Simulation summary

ordered WS₁.₇₅Se₀.₂₅ in Cm by HSE06+D3(BJ) -> average volume per atom 17.0 A^3/atom
W₂NbS₃Se₃ in Cm by r²SCAN+D3(BJ) -> average volume per atom 19.6 A^3/atom
La₃AlS₆ in P3m1 by r²SCAN+SOC -> average volume per atom 24.8 A^3/atom
Ag₃CuCl₄ in I4̄2m, +3.6% (100) biaxial strain by r²SCAN -> average volume per atom 24.6 A^3/atom
chalcopyrite ZnSiN₂, +3% (110) biaxial strain by GGA-PBEsol -> average volume per atom 10.6 A^3/atom
HfAuGa in P-6m2 by r²SCAN+SOC (remark: doubtful: it relaxed to a cell whose proportions differ from the given one's by over 8%) -> average volume per atom 18.0 A^3/atom
Cu₂Au in Immm by EAM (force field) -> average volume per atom 13.7 A^3/atom
Mg2ZrO4 in Pbam by MACE-MPA-0 (machine-learned potential) -> average volume per atom 12.0 A^3/atom
AlBP₂ in P4̄m2 by HSE -> average volume per atom 15.7 A^3/atom
LiCdGaTe₃ in Cm by MACE-MPA-0 (machine-learned potential) -> average volume per atom 32.5 A^3/atom
Ta₂NbSiC₄ in P3m1 by MACE-MPA-0 (machine-learned potential) -> average volume per atom 13.3 A^3/atom
MgAsPN₄ in Cc by GGA-PBEsol -> average volume per atom 12.5 A^3/atom